crystal, space group, method, result
U3Pt3Ga8, Imm2, r²SCAN, ρ_calc 11.90 g/cm^3; energy relative to the most stable decomposition products 25 meV per atom; cohesive energy Ec 4.66 eV atom⁻¹; DOS at EF 0.27 per eV per atom
PbTa2O6, Cmm2, r²SCAN, ρ_calc 8.81 g/cm^3; energy relative to the most stable decomposition products 46 meV per atom; cohesive energy Ec 6.70 eV atom⁻¹
Na2Ni3Se4, Fddd, r²SCAN+rVV10, ρ_calc 5.00 g/cm^3; energy relative to the most stable decomposition products 44 meV per atom; cohesive energy Ec 3.69 eV atom⁻¹
CrNbCl6, C2/m, r²SCAN+U+rVV10, ρ_calc 2.95 g/cm^3
NaSr2OsTc2O9, P-3, r²SCAN, ρ_calc 6.74 g/cm^3; cohesive energy Ec 5.48 eV atom⁻¹
Pb2PdI6, P21/c, r²SCAN+rVV10, ρ_calc 6.60 g/cm^3; cohesive energy Ec 2.70 eV atom⁻¹
LuZrCN, P4/mmm, r²SCAN, ρ_calc 9.24 g/cm^3; energy relative to the most stable decomposition products 51 meV per atom; cohesive energy Ec 7.09 eV atom⁻¹; DOS at EF 0.07 per eV per atom
Mn6VO8, P-42m, r²SCAN+U, ρ_calc 4.08 g/cm^3
AgCl3, P-421m, GGA-PBE, ρ_calc 2.66 g/cm^3; energy relative to the most stable decomposition products 70 meV per atom; cohesive energy Ec 1.92 eV atom⁻¹
ScZrPd2, Fm-3m, r²SCAN, ρ_calc 7.93 g/cm^3; energy relative to the most stable decomposition products 56 meV per atom; cohesive energy Ec 5.22 eV atom⁻¹; DOS at EF 0.81 per eV per atom
KBe2F5, P321, r²SCAN+rVV10, ρ_calc 2.54 g/cm^3; energy relative to the most stable decomposition products 5 meV per atom; cohesive energy Ec 5.09 eV atom⁻¹
TbPtSi, Pnma, GGA-PBE, ρ_calc 11.16 g/cm^3; energy relative to the most stable decomposition products -80 meV per atom; DOS at EF 0.46 per eV per atom
FeBe3, P63/mmc, r²SCAN, ρ_calc 4.02 g/cm^3; energy relative to the most stable decomposition products 76 meV per atom; cohesive energy Ec 4.11 eV atom⁻¹; DOS at EF 0.20 per eV per atom
YCuCdTe3, R3m, r²SCAN+rVV10, ρ_calc 5.98 g/cm^3; energy relative to the most stable decomposition products 37 meV per atom; cohesive energy Ec 3.74 eV atom⁻¹
Fe2Co2N, P4/mmm, GGA-PBE, ρ_calc 7.69 g/cm^3; energy relative to the most stable decomposition products 69 meV per atom; cohesive energy Ec 5.04 eV atom⁻¹; DOS at EF 0.81 per eV per atom
LaPdAuInBi, P4/nmm, GGA-PBE, ρ_calc 10.16 g/cm^3; energy relative to the most stable decomposition products 104 meV per atom; cohesive energy Ec 3.79 eV atom⁻¹; DOS at EF 0.39 per eV per atom